Compound  Symmetry  System  Functional  Remark  Electron effective mass [m0]  experiment
monoclinic Ag1 F6 S16 Sb1  C2/c  under 2 GPa  r2SCAN+D3(BJ)-ATM  doubtful  1.61  -
orthorhombic Ba1 O6 Sr1 Zr2  Imm2  -  rSCAN  -  0.67  -
3R-molybdenum(IV) selenide  -  -2% strain applied along the [0001] axis  LDA (VWN)  -  0.56  MoSe2 (P63/mmc): electron mass = 0.8 m_e (monolayer)
W3MoO12  Pmmm  +1.6% biaxial strain in the (010) plane  r²SCAN  doubtful  0.26  -
trigonal Cd3 Pb3 S1 Se5  P3m1  -  r²SCAN  -  0.25  -
tetragonal Ag1 Al1 In1 Li1 S4  I-4  sheared by +2.25% between the [001] and [100] axes  SG4  -  0.26  -
triclinic C18H4F4N4S4  P-1  under 2 GPa  HSEsol  -  0.95  -
rhombohedral Al6 Si5  R-3c  -  r2SCAN+D3(BJ)  -  0.25  -
rhombohedral La1 O6 Sc3  R-3  -  PBEsol  -  1.56  -
tetragonal Li5 P1 S1  P4/mmm  -  HSE06  -  0.47  -
zircon-type hafnium(IV) silicate  -  -  PBEsol  doubtful  3.03  -
Cs2Ca2AsSb  P4mm  on the lattice of Cs2Sr2AsSb  r²SCAN  -  0.23  -
orthorhombic Hg1 Mg5 S1 Te5  Pmm2  same cell size and shape as Cd5HgSTe5  r²SCAN  -  0.20  -
monoclinic C6H3F3  C2/c  under 3 GPa  HSE06+D3(BJ)  -  2.59  -
monoclinic Ca1 K2 Se4 Sn1  P2/m  -  r²SCAN  doubtful: the gap is so narrow that the bands may be inverted  0.17  -
MgHgGe2As4  I-4  -  r²SCAN  -  0.03  -
triclinic C18H18Br2N2O2  P-1  under 2 GPa  mTASK  doubtful  3.46  -
monoclinic lead(IV) fluoride  C2/c  -  vdW-DF-C09  -  0.35  -
tetragonal C3H9In  P42/n  under 1.5 GPa  HSE06+D3(BJ)  -  0.80  -
orthorhombic Al1 Ga1 N2  Pca21  -  LDA  -  0.26  -
tetragonal Cd1 Hg1 P4 Si2  I-4  -  PBEsol  -  0.31  -
monoclinic Ca1 F1 O1  C2/m  -  r²SCAN  -  1.32  -
orthorhombic Al5 Ga3 N8  C222  -  PBEsol  -  0.33  -
trigonal Mg2 S1 Se3 Zn2  P3m1  -  r²SCAN  -  0.17  -
monoclinic Al1 B1 Ga4 P4 Sb2  Cm  -  r2SCAN+SOC  -  0.28  -
Pb5HgS6  C2/m  -  r²SCAN  -  0.22  -
ZrSi5C6  P-4m2  -  SCAN  -  0.90  -
orthorhombic Ca1 O4 Sr1 Ti1  Cmcm  -  HSE06  doubtful  0.61  -
NiAs-type MgTe  P63/mmc  +4.5% biaxial strain in the (0001) plane, other dimensions held  TPSS  -  0.29  -
monoclinic O8 S1 Se1 Te2  Cm  -  PBEsol  -  0.51  -
rhombohedral boron monoselenide  R-3m  under 1 GPa  r2SCAN+D3(BJ)  -  0.33  -
C6H6BrN  P21/m  at 6 GPa  r2SCAN+rVV10  -  2.52  -